First-principles data

| formula | symmetry | system | theory | remark | ionization energy [eV] | lab value |
|---|---|---|---|---|---|---|
| AlGaO3(0001) | R-3, no. 148 | 17.9 Å thick | PBE | - | 6.54 | - |
| Ge5Si | Imm2 | (010) surface, 6.1 Å film, hydrogen-capped | PBE | - | 4.76 | - |
| Zn3SeTe2(11-20) | P3m1, no. 156 | 8.4 Å thick | PBEsol | - | 5.33 | - |
| 4H-silicon carbide(10-10) | P63mc, no. 186 | 5.3 Å film with H-terminated surfaces | PBEsol+D3 | - | 5.12 | - |
| CuPt-ordered In0.5Ga0.5P(11-20) | R3m, no. 160 | 4.1 Å thick | PBEsol | - | 5.58 | - |
| antifluorite Na2S | Fm-3m | (110) surface, 9.3 Å film | revPBE+D3 | - | 4.44 | - |
| ZrSiC2(10-10) | P63mc, no. 186 | 5.7 Å thick | PBE | - | 2.99 | - |
| AlBNP | P3m1 | (11-20) surface, 7.9 Å film | PBEsol | - | 5.22 | - |
| Sn2CGe(11-20) | R3m, no. 160 | 7.9 Å thick | RPBE | - | 4.11 | - |
| zincblende Si0.5Ge0.5(110) | - | 7.8 Å film with H-terminated surfaces | optB88-vdW | - | 4.86 | - |
| BaHfS3 | P3m1 | (11-20) surface, 6.7 Å film | PBE0@PBE | - | 6.41 | - |
| ordered Hf0.5Ti0.5O2(010) | P21/m, no. 11 | 5.8 Å thick | HSEsol | - | 8.76 | - |
| ordered CuIn0.5Al0.5O2(10-10) | P-3m1, no. 164 | 5.3 Å thick | PBE+D3(BJ) | - | 5.00 | - |
| ordered MoSe0.25S0.75Te | - | nanosheet | LDA | doubtful | 6.03 | - |
| ordered SnS0.5Se0.5 | Amm2, no. 38 | nanosheet, thickness of 2 layers | LDA | doubtful | 4.58 | - |
| ordered GaAs0.4Sb0.6 | - | (100)-cut slab, ~8 Å slab cut parallel to {110} of the cubic parent structure, with P occupying the outermost As sites | PBEsol | - | 4.77 | - |
| cubic strontium fluoride(111) | - | 6.8 Å thick | PBEsol+D3(BJ) | - | 7.68 | SrF2 (Fm-3m): ionisation energy 10.96 eV (printed as work function, counted from valence band top) |
| OsSe2 | Pa-3 | (001) surface, 11.9 Å film | PBE | - | 4.77 | - |
| ordered AlTe0.5Se0.5 | - | nanosheet | WC | doubtful | 5.05 | - |
| GeSc2SeTe3(100) | Imm2, no. 44 | 8.7 Å thick | r2SCAN | - | 4.79 | - |
| rock-salt BaO | Fm-3m | (001) surface, 11.2 Å film | LAK | - | 3.24 | BaO (Fm-3m): ionisation energy 5 eV (photoemission threshold) |
| rocksalt barium sulfide(110) | - | 17.8 Å thick | WC | - | 3.80 | BaS (cubic, Fm-3m): ionisation energy 4.9 eV (298 K, photoelectric threshold) |
| WSeS | C2/m | sheet, 1 layer | r2SCAN+rVV10 | - | 5.60 | - |
| Bi2SeTe2 | R3m, no. 160 | nanosheet, thickness of 2 layers | HSE06 | doubtful | 5.96 | - |